Crystal	System	Functional	Remark	Ti 2p3/2 XPS peak shift in binding energy, referenced to Ti with 4 bonded F neighbours in TiF4 vapour [eV]
hydroxylated anatase TiO2(001), with 4.7 terminal OH per nm²	Ti atom (in F3Ti; bonded to 3 F, and to 2 O of the surface) of the adsorbed product of the step O-H* + TiF4 → O-TiF3* + HF, coverage 0.78 per nm²	HSE06 ΔSCF on r²SCAN+rVV10 geometries	not checked against measurements; the real surface's full reconstruction is left out; the product may have lower forms; less sure, as electrons probably drifted into a level that the hole pulls down; less sure for a transition metal in a compound	-3.19